Pt2Pd5 (C2/m, no. 12), (001) slab, 12.2 Å film / HSE12s / electron work function 4.95 eV
Ca2VO4, (010)-oriented slab, about 14 Å thick (on the ordered crystal's own axes) / LDA / EA 2.47 eV
olivine-type cobalt(III) phosphate, As(P), 12.5% As / r²SCANh (remark: not the ground state) / calculated largest eigenvalue gap in the neighborhood of the Fermi level 2.009 eV / calculated gap between the highest occupied and lowest unoccupied levels 2.009 eV / net magnetic moment of the simulation cell (spin only) 32 μB / largest local magnetic moment (spin contribution) 3.181 μB
ZrTiIr2Co2Zn2 (P-4m2, no. 115), Sc(Ti), 1 in 4 / r²SCAN+SOC (remark: doubtful: the average over energy may be far from the value at the Fermi level itself, and can even change the other way) / N(E) within ~0.4 eV of EF 0.290 states/eV per atom